Relaxed structures from a DFT study of Nb on W's site beside C on S's site in free-standing monolayer 2H-WS2

They can include metastable forms and reference structures, such as a clean host or a free molecule. Learned potentials proposed many of the starting structures, and made any amorphous part.

A slab (CNbS71W35, charge +2, net moment 1 μB), relaxed in r2SCAN+rVV10:
108
Lattice="19.0199 0 0 -9.5099 16.4717 0 0 0 19" pbc="T T F"
S 3.235 1.81 7.911
S 15.784 1.811 7.91
S -0.001 1.867 7.875
S -1.602 4.612 7.947
S 1.602 4.614 7.944
S -7.871 15.518 7.941
S 7.87 15.516 7.937
S 6.371 1.833 7.968
S 9.509 1.83 7.974
S 12.649 1.835 7.968
S 4.774 4.585 7.969
S 7.931 4.587 7.979
S 11.089 4.586 7.98
S 14.246 4.585 7.971
S -3.178 7.332 7.981
S -0.001 7.344 7.968
S 3.179 7.334 7.981
S 6.348 7.333 7.987
S 9.51 7.328 7.988
S 12.673 7.334 7.988
S -4.752 10.061 7.986
S -1.587 10.065 7.987
S 1.586 10.065 7.985
S 4.75 10.061 7.985
S 7.923 10.07 7.995
S 11.098 10.07 7.995
S -6.327 12.793 7.989
S -3.157 12.8 7.983
S -0.001 12.8 7.979
S 3.157 12.801 7.981
S 6.327 12.792 7.988
S 9.509 12.807 7.994
S -4.716 15.534 7.965
S -1.574 15.549 7.973
S 1.573 15.548 7.973
S 4.715 15.535 7.966
W 3.219 0.014 9.509
W 12.66 0.001 9.533
W 15.803 0.014 9.508
W 4.773 2.746 9.519
W 14.248 2.745 9.52
W 1.671 2.757 9.467
W 7.937 2.752 9.541
W 11.081 2.75 9.541
W 17.348 2.753 9.468
W 0.001 5.521 9.525
W 3.179 5.498 9.532
W 6.345 5.497 9.544
W 9.511 5.497 9.55
W 12.674 5.499 9.545
W 15.841 5.497 9.534
W -1.585 8.233 9.547
W 1.584 8.232 9.546
W -7.908 13.725 9.545
W -4.739 13.714 9.544
W -1.576 13.723 9.546
W 1.574 13.721 9.545
W 4.741 13.713 9.543
W 7.906 13.727 9.544
Nb 9.504 16.431 9.494
W -3.153 16.469 9.534
W 0.001 16.47 9.541
W -4.754 8.238 9.554
W 4.757 8.238 9.553
W 7.93 8.242 9.557
W 11.088 8.24 9.557
W -6.327 10.974 9.558
W -3.171 10.975 9.553
W 0.002 10.977 9.55
W 3.169 10.978 9.552
W 6.325 10.972 9.556
W 9.512 10.983 9.558
C 0.004 2.024 10.21
S 3.175 1.829 11.083
S 6.35 1.832 11.096
S 9.509 1.829 11.109
S 12.669 1.833 11.096
S 15.844 1.827 11.084
S -1.576 4.558 11.072
S 1.577 4.56 11.073
S 4.762 4.57 11.097
S 7.925 4.579 11.111
S 11.094 4.578 11.112
S 14.258 4.569 11.098
S -3.169 7.314 11.113
S 0 7.32 11.112
S 3.17 7.315 11.111
S 6.343 7.322 11.117
S 9.509 7.321 11.123
S 12.677 7.323 11.117
S -4.747 10.059 11.125
S -1.584 10.061 11.115
S 1.585 10.06 11.115
S 4.746 10.059 11.124
S 7.92 10.071 11.122
S 11.099 10.07 11.122
S -6.325 12.808 11.111
S -3.157 12.809 11.114
S 0 12.806 11.116
S 3.158 12.81 11.113
S 6.325 12.807 11.11
S 9.509 12.823 11.108
S -7.881 15.581 11.077
S -4.735 15.559 11.094
S -1.58 15.556 11.108
S 1.581 15.555 11.107
S 4.735 15.559 11.092
S 7.878 15.579 11.079

A slab (CNbS71W35, charge +2, net moment 3 μB), relaxed in r2SCAN+rVV10:
108
Lattice="19.0199 0 0 -9.5099 16.4717 0 0 0 19" pbc="T T F"
S 0 1.88 7.86
S -1.603 4.631 7.942
S 1.604 4.631 7.942
S -7.856 15.509 7.947
S 7.857 15.509 7.946
S 3.211 1.816 7.951
S 6.36 1.831 7.994
S 9.51 1.833 8.003
S 12.661 1.831 7.994
S 15.809 1.816 7.951
S 4.767 4.582 7.993
S 7.931 4.578 8.007
S 11.09 4.578 8.007
S 14.253 4.582 7.993
S -3.18 7.337 7.995
S 3.181 7.337 7.995
S 6.343 7.323 8.007
S 9.51 7.322 8.012
S 12.677 7.323 8.007
S 0 7.352 7.98
S -4.75 10.062 8.005
S -1.583 10.071 7.999
S 1.584 10.071 7.999
S 4.751 10.062 8.005
S 7.925 10.06 8.012
S 11.095 10.06 8.012
S -6.319 12.785 8.002
S -3.159 12.801 8.002
S 0 12.809 8.001
S 3.159 12.801 8.002
S 6.32 12.785 8.002
S 9.51 12.805 8.001
S -4.711 15.539 7.982
S 4.711 15.539 7.982
S -1.571 15.551 8.001
S 1.572 15.551 8.001
W 4.761 2.743 9.543
W 14.26 2.743 9.543
W 1.618 2.79 9.474
W 17.403 2.789 9.474
W -3.167 5.499 9.544
W 0 5.515 9.524
W 3.168 5.499 9.544
Nb 9.51 16.446 9.484
W -6.298 16.457 9.528
W 6.299 16.457 9.528
W 6.358 -0.001 9.558
W 9.51 0.006 9.568
W 12.662 -0.001 9.558
W 7.927 2.743 9.568
W 11.093 2.743 9.568
W 6.345 5.492 9.567
W 9.51 5.497 9.574
W 12.675 5.492 9.567
W -4.755 8.241 9.57
W -1.589 8.24 9.558
W 1.59 8.24 9.558
W 4.755 8.241 9.57
W 7.921 8.231 9.576
W 11.099 8.231 9.576
W -3.162 10.974 9.569
W 0 10.985 9.567
W 3.162 10.974 9.569
W 6.336 10.966 9.572
W 9.51 10.99 9.571
W 12.685 10.966 9.572
W -7.901 13.714 9.551
W -4.741 13.724 9.561
W -1.582 13.72 9.567
W 1.582 13.72 9.567
W 4.741 13.723 9.561
W 7.901 13.714 9.551
C 0 1.936 10.279
S 3.14 1.829 11.078
S 6.336 1.831 11.123
S 9.51 1.832 11.135
S 12.684 1.831 11.123
S 15.88 1.829 11.078
S -1.564 4.569 11.086
S 1.565 4.569 11.086
S 4.747 4.571 11.114
S 7.923 4.574 11.134
S 11.097 4.574 11.134
S 14.274 4.571 11.114
S -3.165 7.317 11.124
S 0 7.319 11.113
S 3.166 7.317 11.124
S 6.336 7.317 11.137
S 9.51 7.321 11.14
S 12.684 7.317 11.137
S -4.747 10.062 11.137
S -1.58 10.061 11.131
S 1.58 10.061 11.131
S 4.747 10.062 11.137
S 7.925 10.065 11.135
S 11.095 10.065 11.135
S -6.326 12.805 11.123
S -3.164 12.808 11.131
S 0 12.809 11.134
S 3.164 12.808 11.131
S 6.327 12.805 11.123
S 9.51 12.826 11.116
S -7.889 15.57 11.091
S -4.737 15.558 11.117
S -1.58 15.555 11.13
S 1.581 15.555 11.13
S 4.737 15.558 11.117
S 7.889 15.57 11.092

A slab (CNbS71W35, charge +1, net moment 2 μB), relaxed in r2SCAN+rVV10:
108
Lattice="19.0199 0 0 -9.5099 16.4717 0 0 0 19" pbc="T T F"
S 0 1.88 7.853
S 3.206 1.817 7.96
S 6.36 1.833 8.001
S 9.51 1.831 8.008
S 12.659 1.833 8.001
S 15.812 1.816 7.96
S -1.601 4.628 7.956
S 1.601 4.628 7.956
S 4.766 4.581 8
S 7.928 4.581 8.013
S 11.091 4.581 8.013
S 14.253 4.581 8
S -3.178 7.338 8.003
S 3.178 7.338 8.003
S 6.345 7.326 8.014
S 9.51 7.322 8.016
S 12.674 7.326 8.014
S 0 7.352 7.987
S -4.752 10.062 8.01
S -1.587 10.074 8.007
S 1.586 10.074 8.007
S 4.751 10.062 8.01
S 7.922 10.063 8.017
S 11.097 10.063 8.017
S -6.325 12.79 8.008
S -3.158 12.804 8.007
S 0 12.808 8.006
S 3.158 12.804 8.007
S 6.325 12.79 8.008
S 9.51 12.803 8.007
S -7.858 15.514 7.954
S -4.714 15.537 7.988
S 4.713 15.537 7.989
S 7.857 15.514 7.954
S -1.575 15.553 8.006
S 1.574 15.553 8.006
W 1.605 2.779 9.485
W 17.413 2.778 9.485
W 0 5.516 9.534
Nb 9.509 16.45 9.495
W -6.295 16.461 9.536
W 6.294 16.461 9.536
W 6.352 0.001 9.565
W 9.51 0.001 9.573
W 12.667 0.001 9.565
W 4.758 2.74 9.55
W 7.931 2.747 9.574
W 11.088 2.747 9.574
W 14.261 2.74 9.55
W -3.169 5.5 9.553
W 3.169 5.5 9.552
W 6.34 5.495 9.573
W 9.51 5.493 9.58
W 12.679 5.495 9.573
W -4.756 8.238 9.576
W -1.586 8.244 9.565
W 1.585 8.243 9.565
W 4.755 8.238 9.577
W 7.928 8.236 9.581
W 11.092 8.236 9.581
W -6.33 10.972 9.578
W -3.169 10.979 9.575
W 0 10.982 9.573
W 3.168 10.979 9.575
W 6.329 10.972 9.578
W 9.51 10.981 9.576
W -7.912 13.721 9.558
W -4.743 13.718 9.567
W -1.578 13.723 9.573
W 1.577 13.723 9.573
W 4.742 13.718 9.567
W 7.911 13.722 9.558
C 0 1.93 10.317
S 3.139 1.828 11.087
S 6.338 1.832 11.128
S 9.509 1.829 11.141
S 12.682 1.832 11.128
S 15.88 1.828 11.087
S -1.565 4.568 11.093
S 1.565 4.568 11.093
S 4.747 4.569 11.121
S 7.921 4.577 11.14
S 11.098 4.576 11.14
S 14.273 4.569 11.121
S -3.165 7.319 11.13
S 0 7.321 11.122
S 3.164 7.319 11.13
S 6.339 7.32 11.142
S 9.51 7.32 11.147
S 12.681 7.321 11.142
S -4.749 10.062 11.145
S -1.584 10.065 11.137
S 1.583 10.065 11.137
S 4.748 10.062 11.145
S 7.922 10.069 11.142
S 11.097 10.069 11.142
S -6.332 12.808 11.13
S -3.163 12.81 11.138
S 0 12.808 11.141
S 3.162 12.81 11.138
S 6.331 12.808 11.13
S 9.51 12.822 11.125
S -7.888 15.571 11.101
S -4.738 15.555 11.124
S -1.583 15.556 11.136
S 1.582 15.556 11.136
S 4.737 15.555 11.124
S 7.887 15.571 11.102

A slab (CNbS71W35, net moment 1 μB), relaxed in r2SCAN+rVV10:
108
Lattice="19.0199 0 0 -9.5099 16.4717 0 0 0 19" pbc="T T F"
S 0 1.877 7.85
S 3.213 1.812 7.965
S 6.359 1.829 8.007
S 9.51 1.832 8.015
S 12.661 1.829 8.007
S 15.808 1.812 7.965
S -1.595 4.617 7.977
S 1.596 4.617 7.977
S 4.763 4.582 8.007
S 7.929 4.581 8.018
S 11.092 4.581 8.018
S 14.258 4.582 8.007
S -3.176 7.336 8.012
S 3.177 7.336 8.012
S 6.343 7.325 8.021
S 9.51 7.325 8.024
S 12.678 7.325 8.021
S 0 7.353 7.997
S -4.751 10.063 8.02
S -1.584 10.072 8.016
S 1.585 10.072 8.016
S 4.752 10.063 8.02
S 7.925 10.065 8.024
S 11.095 10.065 8.024
S -6.322 12.791 8.014
S -3.159 12.802 8.014
S 0 12.808 8.015
S 3.16 12.802 8.014
S 6.323 12.791 8.014
S 9.51 12.81 8.017
S -7.865 15.514 7.964
S -4.717 15.538 7.997
S 4.718 15.538 7.997
S 7.866 15.515 7.964
S -1.573 15.55 8.01
S 1.574 15.55 8.01
W 1.601 2.75 9.499
W 17.419 2.75 9.499
W 0 5.523 9.548
W -6.303 16.469 9.541
W 6.304 16.469 9.541
Nb 9.51 16.467 9.506
W 9.51 0 9.577
W 4.762 2.742 9.555
W 7.929 2.747 9.578
W 11.092 2.747 9.578
W 14.259 2.742 9.555
W -3.166 5.5 9.562
W 3.167 5.5 9.562
W 6.34 5.491 9.578
W 9.51 5.494 9.584
W 12.681 5.491 9.578
W -4.754 8.238 9.584
W -1.585 8.241 9.575
W 1.586 8.241 9.575
W 4.755 8.238 9.584
W 7.926 8.237 9.587
W 11.095 8.237 9.587
W -6.332 10.974 9.585
W -3.166 10.979 9.583
W 0 10.982 9.581
W 3.167 10.979 9.583
W 6.333 10.975 9.585
W 9.51 10.985 9.584
W -7.904 13.721 9.565
W -4.742 13.718 9.573
W -1.58 13.723 9.579
W 1.581 13.723 9.579
W 4.743 13.718 9.573
W 7.905 13.721 9.565
W -3.154 16.467 9.569
W 3.155 16.467 9.569
C 0 1.949 10.357
S 3.15 1.824 11.097
S 6.338 1.828 11.131
S 9.51 1.831 11.142
S 12.683 1.828 11.131
S 15.871 1.824 11.097
S -1.564 4.561 11.098
S 1.565 4.561 11.098
S 4.747 4.568 11.128
S 7.923 4.575 11.144
S 11.098 4.575 11.143
S 14.274 4.568 11.128
S -3.165 7.317 11.139
S 0 7.326 11.134
S 3.166 7.317 11.139
S 6.338 7.319 11.146
S 12.683 7.318 11.146
S -4.749 10.064 11.15
S -1.582 10.065 11.145
S 1.583 10.065 11.145
S 4.75 10.064 11.15
S 7.925 10.07 11.148
S 11.096 10.07 11.148
S -6.328 12.809 11.138
S -3.163 12.81 11.143
S 0.001 12.81 11.145
S 3.164 12.81 11.143
S 6.329 12.809 11.138
S 9.51 12.829 11.13
S -7.89 15.571 11.107
S -4.74 15.558 11.126
S -1.58 15.555 11.141
S 1.581 15.555 11.141
S 4.741 15.558 11.126
S 7.891 15.571 11.107
S 9.51 7.321 11.15

A slab (CNbS71W35, net moment 3 μB), relaxed in r2SCAN+rVV10:
108
Lattice="19.0199 0 0 -9.5099 16.4717 0 0 0 19" pbc="T T F"
S 0 1.877 7.845
S 3.184 1.823 7.983
S 6.351 1.832 8.014
S 9.51 1.829 8.022
S 12.669 1.832 8.013
S 15.836 1.823 7.983
S -1.596 4.609 7.977
S 1.596 4.609 7.977
S 4.764 4.579 8.012
S 7.927 4.578 8.025
S 11.093 4.578 8.025
S 14.256 4.579 8.012
S -3.173 7.33 8.016
S 0 7.337 8.006
S 3.173 7.33 8.016
S 6.343 7.324 8.025
S 9.51 7.32 8.028
S 12.677 7.324 8.026
S -4.751 10.061 8.024
S -1.585 10.069 8.021
S 1.585 10.069 8.021
S 4.751 10.061 8.023
S 7.922 10.063 8.027
S 11.098 10.063 8.027
S -6.329 12.795 8.019
S -3.16 12.805 8.021
S 0 12.807 8.022
S 3.16 12.804 8.021
S 6.329 12.795 8.018
S 9.51 12.801 8.013
S -7.867 15.521 7.962
S -4.722 15.541 8.002
S 4.722 15.541 8.002
S 7.867 15.521 7.961
S -1.577 15.553 8.021
S 1.577 15.553 8.02
Nb 0 0.015 9.498
W -1.555 2.754 9.515
W 1.555 2.754 9.515
W -6.305 16.464 9.549
W 6.305 16.464 9.549
W 6.347 0.001 9.578
W 9.51 -0.001 9.586
W 12.673 0.001 9.577
W 4.753 2.744 9.565
W 7.927 2.744 9.585
W 11.093 2.744 9.585
W 14.267 2.744 9.565
W -3.171 5.492 9.568
W 0 5.499 9.552
W 3.172 5.492 9.567
W 6.339 5.493 9.584
W 9.51 5.49 9.59
W 12.681 5.493 9.584
W -4.753 8.234 9.588
W -1.584 8.238 9.58
W 1.584 8.238 9.58
W 4.753 8.234 9.588
W 7.926 8.235 9.591
W 11.094 8.235 9.592
W -6.331 10.975 9.588
W -3.168 10.978 9.588
W 0 10.979 9.587
W 3.168 10.979 9.588
W 6.331 10.975 9.588
W 9.51 10.982 9.585
W -7.921 13.722 9.567
W -4.746 13.721 9.579
W -1.58 13.723 9.586
W 1.58 13.723 9.586
W 4.746 13.721 9.579
W 7.921 13.722 9.567
C 0 1.942 10.52
S 3.126 1.833 11.105
S 6.331 1.832 11.141
S 12.689 1.832 11.141
S 15.894 1.833 11.105
S -1.568 4.555 11.115
S 1.569 4.555 11.115
S 4.747 4.568 11.135
S 7.921 4.574 11.15
S 11.099 4.574 11.15
S 14.273 4.568 11.135
S -3.163 7.312 11.144
S 0 7.309 11.136
S 3.163 7.313 11.144
S -1.584 10.062 11.15
S 1.584 10.062 11.15
S -6.338 12.813 11.14
S -3.166 12.811 11.149
S 3.166 12.811 11.149
S 6.339 12.813 11.14
S 9.51 12.822 11.136
S -7.903 15.579 11.113
S -4.747 15.558 11.136
S -1.585 15.557 11.147
S 1.585 15.557 11.147
S 4.747 15.558 11.136
S 7.903 15.578 11.113
S 9.51 1.829 11.15
S 6.338 7.319 11.152
S 9.51 7.319 11.155
S 12.682 7.319 11.152
S -4.75 10.062 11.154
S 4.75 10.062 11.154
S 7.923 10.069 11.151
S 11.097 10.069 11.151
S 0 12.808 11.152

A slab (CNbS71W35, charge +1, net moment 2 μB), relaxed in HSE06:
108
Lattice="18.9535 0 0 -9.4768 16.4142 0 0 0 19" pbc="T T F"
S 3.207 1.812 7.934
S 15.746 1.812 7.934
S 0 1.869 7.883
S -1.606 4.623 7.917
S 1.606 4.623 7.917
S -7.822 15.451 7.925
S 7.822 15.451 7.925
S 6.343 1.826 7.978
S 9.477 1.824 7.988
S 12.611 1.826 7.978
S 4.757 4.568 7.977
S 7.903 4.565 7.992
S 11.05 4.565 7.992
S 14.197 4.568 7.977
S -3.171 7.315 7.978
S 0 7.325 7.963
S 3.171 7.316 7.979
S 6.325 7.301 7.992
S 9.477 7.296 7.996
S 12.629 7.301 7.992
S -4.735 10.027 7.988
S -1.58 10.038 7.983
S 1.58 10.038 7.983
S 4.735 10.027 7.988
S 7.895 10.025 7.995
S 11.058 10.025 7.995
S -6.301 12.74 7.984
S 6.301 12.74 7.984
S -3.147 12.758 7.986
S 0 12.763 7.985
S 3.147 12.758 7.986
S 9.477 12.752 7.981
S -4.691 15.481 7.965
S -1.567 15.498 7.985
S 1.567 15.498 7.985
S 4.691 15.481 7.965
W 1.627 2.798 9.446
W 17.326 2.798 9.446
W 6.332 0.001 9.538
W 9.477 0.001 9.548
W 12.622 0.001 9.539
W 4.75 2.732 9.523
W 7.904 2.737 9.549
W 11.049 2.737 9.549
W 14.204 2.732 9.523
W -3.162 5.484 9.523
W 0 5.486 9.499
W 3.162 5.484 9.523
W 6.321 5.477 9.547
W 12.633 5.477 9.547
W -4.741 8.21 9.55
W -1.581 8.214 9.536
W 1.581 8.214 9.536
W 4.741 8.21 9.55
W -3.157 10.939 9.549
W 0 10.942 9.546
W 3.157 10.939 9.549
W 9.477 10.941 9.549
W -7.883 13.666 9.528
W -4.726 13.67 9.54
W -1.572 13.674 9.547
W 1.573 13.674 9.547
W 4.726 13.67 9.54
W 7.884 13.666 9.529
W -6.267 16.399 9.507
W 6.267 16.399 9.507
Nb 9.477 16.354 9.457
W 9.477 5.474 9.555
W 7.9 8.207 9.556
W 11.053 8.207 9.556
W -6.308 10.932 9.551
W 6.308 10.932 9.551
C 0 1.91 10.2
S 3.131 1.824 11.051
S 6.317 1.826 11.099
S 9.477 1.823 11.112
S 12.636 1.826 11.099
S 15.823 1.824 11.051
S -1.563 4.554 11.061
S 1.563 4.554 11.061
S 4.733 4.556 11.089
S 7.895 4.561 11.11
S 11.058 4.561 11.11
S 14.22 4.556 11.089
S -3.154 7.294 11.098
S 0 7.287 11.083
S 3.154 7.294 11.098
S 6.317 7.295 11.112
S 9.477 7.295 11.117
S 12.636 7.295 11.112
S -4.732 10.027 11.113
S -1.577 10.027 11.105
S 1.577 10.027 11.105
S 4.732 10.027 11.114
S 7.896 10.032 11.112
S 11.058 10.032 11.112
S -6.31 12.761 11.099
S -3.153 12.764 11.106
S 0 12.762 11.11
S 3.153 12.764 11.106
S 6.31 12.761 11.099
S 9.477 12.775 11.093
S -7.858 15.513 11.067
S -4.719 15.5 11.093
S -1.577 15.501 11.105
S 1.577 15.501 11.105
S 4.72 15.5 11.093
S 7.858 15.513 11.067

A slab (CNbS71W35, charge +1), relaxed in HSE06:
108
Lattice="18.9535 0 0 -9.4768 16.4142 0 0 0 19" pbc="T T F"
S 3.256 1.799 7.891
S 15.697 1.802 7.891
S -0.002 1.853 7.935
S -1.608 4.595 7.929
S 1.607 4.596 7.926
S -7.849 15.458 7.937
S 7.85 15.458 7.936
S 6.359 1.822 7.958
S 9.477 1.823 7.969
S 12.595 1.823 7.958
S 4.77 4.574 7.961
S 7.909 4.571 7.974
S 11.044 4.571 7.974
S 14.184 4.575 7.962
S -3.173 7.308 7.974
S 0 7.308 7.967
S 3.173 7.308 7.974
S 6.327 7.31 7.982
S 9.477 7.309 7.985
S 12.626 7.31 7.983
S -4.737 10.029 7.985
S -1.579 10.024 7.982
S 1.579 10.024 7.982
S 4.737 10.029 7.984
S 7.9 10.038 7.991
S 11.055 10.038 7.992
S -6.303 12.746 7.983
S 6.303 12.746 7.983
S -3.149 12.751 7.979
S 0 12.752 7.977
S 3.149 12.751 7.978
S 9.477 12.77 7.993
S -4.699 15.48 7.962
S -1.565 15.488 7.968
S 1.565 15.489 7.967
S 4.7 15.481 7.961
W 1.718 2.753 9.441
W 17.235 2.75 9.444
W 3.206 0.018 9.497
W 15.748 0.019 9.496
W 4.778 2.741 9.505
W 7.91 2.74 9.529
W 11.043 2.741 9.529
W 14.175 2.741 9.506
W 0 5.483 9.51
W 3.177 5.478 9.519
W 6.331 5.48 9.532
W 9.477 5.482 9.539
W 12.623 5.481 9.533
W 15.776 5.478 9.52
W -4.742 8.21 9.544
W -1.583 8.197 9.537
W 1.583 8.197 9.536
W 4.742 8.21 9.543
W 7.901 8.215 9.548
W 11.053 8.215 9.548
W -6.309 10.936 9.549
W -3.155 10.934 9.544
W 0 10.933 9.541
W 3.155 10.934 9.543
W 6.31 10.936 9.548
W -7.872 13.673 9.539
W -4.724 13.667 9.535
W -1.573 13.67 9.536
W 1.573 13.67 9.536
W 4.724 13.667 9.534
W 7.873 13.673 9.538
W -3.135 16.41 9.522
W 0 16.411 9.53
W 3.135 16.41 9.521
Nb 9.475 16.353 9.495
W 9.477 10.951 9.551
C 0.002 2.05 10.07
S 3.187 1.823 11.067
S 6.335 1.823 11.081
S 9.477 1.823 11.092
S 12.618 1.822 11.081
S 15.765 1.822 11.068
S -1.582 4.533 11.054
S 1.583 4.533 11.053
S 4.755 4.557 11.079
S 7.902 4.562 11.095
S 11.051 4.563 11.095
S 14.198 4.557 11.08
S -3.163 7.285 11.097
S 0 7.279 11.089
S 3.164 7.284 11.096
S 6.321 7.297 11.102
S 9.477 7.3 11.107
S 12.632 7.297 11.102
S -4.732 10.026 11.109
S -1.576 10.018 11.101
S 1.577 10.018 11.1
S 4.732 10.026 11.108
S 7.897 10.037 11.109
S 11.057 10.037 11.109
S -6.299 12.761 11.1
S -3.149 12.761 11.099
S 0 12.759 11.099
S 3.15 12.762 11.098
S 6.299 12.761 11.099
S 9.477 12.785 11.096
S -7.85 15.521 11.07
S -4.718 15.508 11.075
S -1.572 15.498 11.092
S 1.573 15.498 11.091
S 4.719 15.508 11.074
S 7.849 15.521 11.07

A slab (CNbS71W35, charge -1), relaxed in r2SCAN+rVV10:
108
Lattice="19.0199 0 0 -9.5099 16.4717 0 0 0 19" pbc="T T F"
S 0 1.884 7.832
S 3.194 1.816 7.994
S 6.351 1.829 8.031
S 9.51 1.831 8.041
S 12.668 1.828 8.03
S 15.826 1.816 7.993
S -1.596 4.627 7.975
S 1.596 4.627 7.975
S 4.758 4.578 8.025
S 7.926 4.576 8.042
S 11.093 4.576 8.042
S 14.262 4.578 8.025
S -3.176 7.34 8.023
S 3.176 7.34 8.023
S 6.342 7.321 8.041
S 9.51 7.32 8.045
S 12.678 7.321 8.04
S 0 7.358 8.004
S -4.752 10.064 8.037
S -1.585 10.078 8.029
S 1.585 10.078 8.03
S 4.752 10.065 8.037
S 7.924 10.063 8.041
S 11.095 10.063 8.041
S -6.322 12.792 8.029
S -3.159 12.806 8.032
S 0 12.813 8.035
S 3.159 12.806 8.033
S 6.322 12.792 8.03
S 9.51 12.811 8.032
S -7.861 15.515 7.978
S -4.72 15.541 8.015
S 4.72 15.541 8.015
S 7.861 15.515 7.978
S -1.575 15.554 8.034
S 1.574 15.553 8.034
Nb 0 0.02 9.518
W -1.556 2.763 9.499
W 1.556 2.764 9.5
W 0 5.516 9.545
W 9.51 -0.001 9.602
W 4.747 2.736 9.574
W 7.923 2.744 9.602
W 11.097 2.744 9.602
W 14.273 2.736 9.573
W -3.162 5.503 9.57
W 3.162 5.504 9.57
W 6.335 5.488 9.598
W 9.51 5.489 9.606
W 12.684 5.488 9.597
W -4.752 8.237 9.598
W -1.584 8.246 9.584
W 1.584 8.246 9.585
W 4.752 8.237 9.599
W 7.924 8.235 9.606
W 11.096 8.235 9.605
W -6.333 10.976 9.6
W -3.166 10.981 9.599
W 0 10.984 9.597
W 3.166 10.981 9.599
W 6.333 10.976 9.601
W 9.51 10.985 9.599
W -7.905 13.722 9.578
W -4.742 13.72 9.591
W -1.581 13.725 9.599
W 1.581 13.725 9.599
W 4.742 13.72 9.591
W 7.905 13.722 9.578
W -6.313 16.457 9.561
W -3.159 16.468 9.592
W 3.159 16.467 9.592
W 6.313 16.458 9.561
C 0 1.873 10.423
S 3.115 1.824 11.099
S 15.905 1.824 11.099
S -1.557 4.56 11.103
S 1.556 4.561 11.103
S 4.732 4.567 11.141
S 14.287 4.567 11.141
S 0 7.319 11.137
S 9.51 12.831 11.142
S -7.896 15.566 11.129
S -4.746 15.556 11.147
S 4.746 15.556 11.147
S 7.896 15.567 11.129
S 6.325 1.829 11.153
S 9.51 1.83 11.165
S 12.695 1.828 11.152
S 7.918 4.574 11.165
S 11.102 4.574 11.164
S -3.159 7.318 11.15
S 3.159 7.318 11.151
S 6.334 7.317 11.163
S 9.51 7.32 11.168
S 12.686 7.317 11.163
S -4.749 10.064 11.164
S -1.582 10.065 11.158
S 1.582 10.065 11.159
S 4.749 10.064 11.164
S 7.925 10.07 11.164
S 11.095 10.07 11.164
S -6.331 12.811 11.154
S -3.166 12.81 11.161
S 0 12.81 11.163
S 3.166 12.81 11.162
S 6.331 12.811 11.154
S -1.584 15.555 11.163
S 1.584 15.556 11.163

A slab (CNbS71W35, charge -1, net moment 2 μB), relaxed in r2SCAN+rVV10:
108
Lattice="19.0199 0 0 -9.5099 16.4717 0 0 0 19" pbc="T T F"
S 0 1.874 7.844
S 3.193 1.821 7.978
S 6.35 1.83 8.016
S 9.51 1.831 8.024
S 12.67 1.83 8.016
S 15.827 1.821 7.977
S -1.591 4.598 7.994
S 1.592 4.6 7.992
S 4.761 4.582 8.014
S 7.928 4.578 8.027
S 11.093 4.578 8.027
S 14.259 4.582 8.015
S -3.172 7.329 8.022
S 0 7.339 8.011
S 3.172 7.329 8.021
S 6.341 7.325 8.03
S 9.51 7.324 8.033
S 12.68 7.325 8.03
S -4.75 10.063 8.029
S -1.584 10.068 8.028
S 1.584 10.068 8.028
S 4.751 10.064 8.029
S 7.924 10.066 8.031
S 11.097 10.066 8.032
S -6.327 12.796 8.02
S -3.162 12.804 8.025
S 0 12.807 8.026
S 3.162 12.804 8.025
S 6.327 12.796 8.019
S 9.51 12.808 8.02
S -7.876 15.521 7.965
S -4.727 15.544 8.007
S 4.728 15.544 8.006
S 7.876 15.521 7.963
S -1.576 15.551 8.021
S 1.577 15.551 8.021
Nb -0.002 0.023 9.503
W 3.195 0.005 9.548
W 15.827 0.005 9.548
W -1.559 2.723 9.521
W 1.558 2.726 9.521
W 9.51 -0.001 9.587
W 4.754 2.747 9.566
W 7.925 2.745 9.586
W 11.095 2.745 9.586
W 14.266 2.747 9.566
W -3.171 5.494 9.573
W 0.001 5.508 9.561
W 3.172 5.494 9.572
W 6.339 5.491 9.586
W 9.51 5.492 9.592
W 12.681 5.491 9.587
W -4.751 8.236 9.592
W -1.583 8.236 9.586
W 1.583 8.236 9.586
W 4.751 8.236 9.591
W 7.925 8.237 9.594
W 11.096 8.237 9.595
W -6.333 10.979 9.591
W -3.166 10.979 9.592
W 0 10.98 9.592
W 3.167 10.979 9.592
W 6.333 10.978 9.591
W 9.51 10.986 9.589
W -7.912 13.724 9.57
W -4.747 13.722 9.581
W -1.581 13.724 9.589
W 1.582 13.724 9.588
W 4.748 13.722 9.581
W 7.913 13.724 9.57
W -3.161 16.469 9.578
W 3.161 16.469 9.578
C 0.002 1.963 10.536
S 3.136 1.831 11.112
S 6.33 1.83 11.139
S 9.51 1.83 11.149
S 12.69 1.83 11.139
S 15.884 1.83 11.113
S -1.569 4.545 11.113
S 1.57 4.547 11.114
S 4.747 4.568 11.137
S 14.273 4.568 11.138
S -3.164 7.311 11.149
S 0 7.313 11.145
S 3.165 7.312 11.149
S -6.336 12.815 11.145
S 6.336 12.816 11.145
S 9.51 12.829 11.135
S -7.907 15.58 11.115
S -4.752 15.563 11.133
S -1.584 15.557 11.149
S 1.585 15.557 11.149
S 4.754 15.563 11.132
S 7.908 15.58 11.115
S 7.922 4.574 11.15
S 11.098 4.574 11.151
S 6.337 7.318 11.153
S 9.51 7.321 11.156
S 12.683 7.318 11.153
S -4.75 10.064 11.156
S -1.583 10.062 11.154
S 1.583 10.062 11.154
S 4.751 10.064 11.156
S 7.925 10.071 11.154
S 11.095 10.071 11.154
S -3.168 12.812 11.151
S 0 12.811 11.154
S 3.168 12.812 11.151
